Calculations on TiH(NH)F* → Ti(NH)F* + H* on N/Ti-terminated TiN(100) with rev-vdW-DF2 (remark: this method missed its lab check) yield a forward activation barrier from the adsorbed reactant of 1.45 eV. With RPBE//r2SCAN+rVV10, we obtain for the etch step (*Ge)GeCl3 + Cl(g) → *Ge• + GeCl4(g) (Cl• breaking the last Ge-Ge back bond; once the site has reacted with 2 Cl2) on Ge(100) 2×1 with both atoms of every dimer bearing one Cl (cell area 1.28 nm²) (remark: r2SCAN+rVV10 missed its lab check on barriers; includes the strain of a crowded layer; semilocal DFT tends to lower or remove radicals' barriers) an Ea from the adsorbed state of 0.39 eV, an energy barrier of the back reaction from the adsorbed products of 4.81 eV and an overall activation energy with desorption included, taken as the largest climb from any state to a later one of 0.39 eV.